DFT results

Q: What does r2SCAN+U give for Ca2LaUO6 (Pc)?
A: The average electron effective mass is 3.70 m_0.

Task: estimate the r²SCAN result for Ni3V2S8 (Pbam).
Answer: average electron effective mass 1.10 m_0

Q: What does r²SCAN give for NaInSnF6 (P42nm)?
A: The average electron effective mass is 1.50 m_0.

Q: What does r²SCAN give for Nb$_2$RaCs$_2$O$_7$ (C2/m)?
A: The average electron effective mass is 1.00 m_0.